First-principles data

- InGaZnO₄ [P2/m], Fᵢ-Mg_Zn, ordered cation distribution, stable (not metastable) configuration for each charge state: r²SCAN (remark: not checked against measurements) minimum eigenvalue of the elastic dipole tensor P(q = -1), electron chemical potential at the VBM (positive for a defect that expands the host) 0.4 eV, elastic dipole tensor, middle principal component, q = -1, E_F at VBM, positive if the defect expands the lattice 9.5 eV, largest eigenvalue of the defect force-dipole tensor at charge -1, with the Fermi level at the valence band edge (positive when the defect expands the lattice) 12.3 eV
- α-cristobalite SiO2(101) with 4.9 single silanols per nm², band of the O-H stretch of OH bonded to Si (3 modes per cell) at the reacting site before the step O-H* + SiMe3Cl → O-SiMe2Cl* + CH4, 1.6 nm² cell: rev-vdW-DF2 (remark: such values missed their lab check in r2SCAN+rVV10) mean harmonic wavenumber weighted by IR intensity 3622 cm^-1